Formula & Symmetry & System & Theory & Remark & Result \\
\hline
Pd$_{3}$GdB & Pm-3m & - & PBEsol & - & spin polarisation near the Fermi level -4.62 % \\
ordered Hf$_{0.125}$Zr$_{0.125}$Ti$_{0.75}$N & Fmmm & [100]–[010] shear strain: +4.5% & r²SCAN & - & mean distance to the nearest neighbour 2.126 Å; shortest distance from Zr to its first shell of neighbours 2.189 Å; longest distance from Zr to its first shell of neighbours 2.219 Å \\
HfAgBaLiS$_{4}$ & P-42c & - & MS1 & - & onset of strong absorption (10 per μm) 2.938 eV; reflectance at 589 nm 19.43 %; refractive index at 589 nm 2.576; extinction coefficient at 589 nm 0.018; refractive index at 193 nm 1.981; extinction coefficient at 193 nm 1.562 \\
VAl2 & I4/mmm & - & PBEsol & not the ground state & bulk modulus 123 GPa \\